DFT results

r²SCAN on a learned potential's paths run on clinopyroxene ZnSiO3 (C2/c), Zn migration by the vacancy mechanism, charge: 2, path: the easiest that leads in all three directions finished: migration barrier Em for 3D percolation = 2.33 eV
r2SCAN run on Y5Mg24(100) surface (I-43m, #217), outermost layer Y, subsurface 2 Mg finished: work function φ = 3.23 eV
HSE06 run on PbZrO4 (I41/a, #88), V_Pb defect finished: (+/0) level relative to the valence band maximum = 1.75 eV, (+/0) level's depth below the conduction band minimum = 1.22 eV, (0/-) level relative to the valence band maximum = 1.95 eV, (0/-) level's depth below the conduction band minimum = 1.02 eV
r2SCAN run on BiScO3 (R3c), self-trapped hole finished: polaron stabilization energy = 0.55 eV, Et − Ev = 1.32 eV, distortion energy E_dist = 0.77 eV, barrier height for site-to-site hopping = 0.21 eV
HSE06 run on CdGaSbS (R3m, #160), V_S defect (remark: further charges may be stable) finished: (2+/0) level relative to the valence band maximum = 0.03 eV, (2+/0) level's depth below the conduction band minimum = 0.88 eV
r2SCAN run on Pd3Ge (Cmcm), (130) surface, ending in Ge over Pd finished: surface energy γ = 1.22 J m-2
r2SCAN run on ZrGe0.25Si0.75 (Pnma), random alloy finished: volume = 17.9 Å³/atom
r²SCAN+rVV10 with HSE06 band edges run on tungsten oxytetrafluoride (WOF4) (I4, #79), F_O defect, optimal growth conditions for forming the defect (remark: further charges may be stable; Its formation energy is below zero at every Fermi level, so either the crystal takes up this defect in bulk, or a competing phase that would limit it isn't listed) finished: formation energy (charge +1, Fermi level at VBM) = -4.00 eV, formation energy (charge 0, Fermi level at VBM) = -0.54 eV